Calculated properties

Task: estimate the LDA result for ScCo2Si2(100) surface (space group I4/mmm) (3.7-Å-thick slab).
Answer: DOS within ~0.2 eV of E_F 0.892 states/eV per atom

Q: What does r²SCAN give for Zr5CN4 (space group C2/m)?
A: The DOS within ~0.2 eV of E_F is 0.292 states/eV per atom.

Q: What does GGA-PBE give for B2 CoAl(110) surface (8.1-Å-thick slab)?
A: The DOS within ~0.2 eV of E_F is 0.719 states/eV per atom.

Task: estimate the GGA-PBEsol result for rutile-type RuO2(100) surface (8.9-Å-thick slab).
Answer: DOS within ~0.2 eV of E_F 0.548 states/eV per atom